First-principles data

The (11-20) surface plane of TaSi2C3 in P3m1, no. 156 (t_film = 4.7 Å) was studied in GGA-PBEsol, where its E_vac − EF equals 4.6 eV. The (010) surface plane of intermetallic PdAuSn8 in C222, no. 21 (t_film = 5.9 Å) was studied in MACE-MPA-0 (machine-learned potential), where its E_surf equals 0.3 J m-2.